Simulation summary

dissociation of adsorbed RhCl$_{2}$ into adsorbed RhCl and Cl on Rh(100) by optB88-vdW//rev-vdW-DF2 (remark: this method puts whole depositions too far uphill) → Δ$_{r}$E for separately adsorbed species -0.16 eV